Calculated properties

## PaLa<sub>2</sub>Rb<sub>2</sub>Se<sub>6</sub> (No. 12)
r²SCAN+rVV10 results
other spins edge below the valence band top: 1.81 eV
other spins edge above the conduction band bottom: 0.12 eV

## C<sub>16</sub>H<sub>20</sub>NiO<sub>10</sub> (No. 2)
r²SCAN+rVV10 results
other spins edge below the valence band top: 0.00 eV
other spins edge above the conduction band bottom: 0.00 eV

## CaNiSi4O10 (P2)
r²SCAN+U results
other spins edge below the valence band top: 0.59 eV
other spins edge above the conduction band bottom: 1.48 eV

## C<sub>16</sub>H<sub>8</sub>Cl<sub>2</sub>CuN<sub>2</sub>O<sub>4</sub> (No. 4)
r²SCAN+rVV10 results
other spins edge below the valence band top: 0.03 eV
other spins edge above the conduction band bottom: 0.06 eV

## Ca2Cu(AsO4)2·2H2O (P21/c)
r²SCAN+U results
other spins edge below the valence band top: 0.01 eV
other spins edge above the conduction band bottom: 1.74 eV

## C<sub>9</sub>H<sub>16</sub>CuN<sub>2</sub>O<sub>7</sub> (No. 2)
r²SCAN+rVV10 results
other spins edge below the valence band top: 0.17 eV
other spins edge above the conduction band bottom: 1.17 eV

## NpCaS<sub>3</sub> (No. 62)
DFT (r2SCAN) results
other spins edge below the valence band top: 0.18 eV
other spins edge above the conduction band bottom: 0.84 eV

## AmPtSr<sub>2</sub>O<sub>6</sub> (No. 14)
DFT (r2SCAN) results
other spins edge below the valence band top: 0.47 eV
other spins edge above the conduction band bottom: 1.58 eV